Simulation summary

Within PET-OMat-S (machine-learned potential), TiSi3C4 (P-4m2) (-2% biaxial strain in the (001) plane) is found to have a strain energy of 10.21 meV atom⁻¹ and a mean in-plane stress (negative in compression) of -7.526 GPa.
Within MEAM (force field), C11b Ti2Pd (-1.5% biaxial strain in the (001) plane) (remark: doubtful: it relaxed to a cell whose proportions differ from the given one's by over 8%) is found to have a strain energy of 2.672 meV atom⁻¹ and a mean in-plane stress (negative in compression) of -1.721 GPa.
Within PBE+SOC, rock-salt lithium iodide (+2% uniaxial strain along [001]) is found to have a strain energy of 0.804 meV atom⁻¹ and a stress along the uniaxial loading direction (positive for tension) of 0.455 GPa.
Within MACE-MPA-0 (machine-learned potential), NaNCO (R3m) (+1.5% biaxial strain in the (0001) plane) is found to have a strain energy of 0.814 meV atom⁻¹ and a mean in-plane stress (negative in compression) of 0.560 GPa.
Li2O (Fm-3m) (+2.25% shear strain between [001] and [110]) was studied in WC, where its strain energy equals 0.665 meV atom⁻¹ and its shear component of the stress tensor equals 1.140 GPa.
Within PET-MAD-S 1.6 (machine-learned potential), cubic cadmium sulfide (F-43m) (-3.6% biaxial strain in the (001) plane, other dimensions held) is found to have a strain energy of 27.14 meV atom⁻¹ and a mean in-plane stress (negative in compression) of -5.137 GPa.
Mg3ZnO4 (P4/mmm) (-0.8% biaxial strain in the (001) plane) was studied in rigid-ion Morse (force field), where its strain energy equals 1.275 meV atom⁻¹ and its mean in-plane stress (negative in compression) equals -2.781 GPa.
α-germanium telluride (+1% biaxial strain in the (0001) plane) was studied in r²SCAN, where its strain energy equals 1.522 meV atom⁻¹ and its mean in-plane stress (negative in compression) equals 0.926 GPa.